Calculated properties

We ran DD-RSH-CAM on P on O's site in α-quartz GeO2 [P3121] and found that its distance from the P atom to its nearest neighbour, O (charge +5) is 1.53 Å, its displacement of the P atom from the lattice site (charge +5) is 1.22 Å, its distance from the P atom to its nearest neighbour, O (charge +3) is 1.54 Å, its displacement of the P atom from the lattice site (charge +3) is 0.86 Å, its distance from the P atom to its nearest neighbour, O (charge +1) is 1.62 Å and its displacement of the P atom from the lattice site (charge +1) is 0.96 Å.

When Ge on Si's site next to N on Si's site in diamond cubic Si [Fd-3m] (charge +1, atom: Si with 1 N at 1.97 Å and 3 Si at 2.40 to 2.42 Å, 2.0 Å from the defect) is calculated with r2SCAN ΔSCF (remark: such values missed their lab check; one k-point can split like atoms by about 0.3 eV; the frozen core may make Si's shifts 10 to 20% too large), the core-level Si 2p binding-energy shift (relative to the perfect crystal) is 1.39 eV, the initial-state part of the Si 2p shift (relative to the perfect crystal) is 1.39 eV and the final-state (screening) part of the Si 2p shift (relative to the perfect crystal) is 0.00 eV.

When Al replacing Hf in o-hafnia [Pca2_1] (charge +1, spin 1, about C1 symmetry, nucleus: O with 3 Hf at 2.00 to 2.22 Å, 2.67 Å from the atom with the most spin) is calculated with PBEsol on HSE06 geometries (remark: a lower, rearranged state exists; the electron may be partly the host's own), the isotropic ¹⁷O hyperfine coupling a is -3.66 MHz, the axial ¹⁷O hyperfine coupling b (A∥ = a + 2b) is -6.09 MHz, the quadrupole coupling eQVzz/h of ¹⁷O is 1.60 MHz and the net spin on the atom (in its Voronoi cell) is 0.078 electrons.

When an O atom (neighbours Ga at 1.86 Å (which has 4 O), Zn at 1.96 Å (4 O), In at 2.10 Å (4 O); 3.12 Å from the defect) at an O vacancy (charge +1; the missing O was bonded to 2 In and 1 Ga; nearest metals Ga at 1.9 Å, In at 2.0 Å, In at 2.5 Å, Ga at 3.3 Å and In at 3.7 Å) in low-density a-InGaZnO4 model with ρ = 4.75 g·cm⁻³ is calculated with r2SCAN (remark: not checked against measurements; a learned potential made the glass; this form is never the stable one in HSE06), the isotropic ¹⁷O hyperfine coupling is -46.5 MHz, the principal ¹⁷O hyperfine value (smallest in size) is -35.6 MHz, the principal ¹⁷O hyperfine value (middle in size) is -36.0 MHz and the principal ¹⁷O hyperfine value (largest in size) is -67.9 MHz.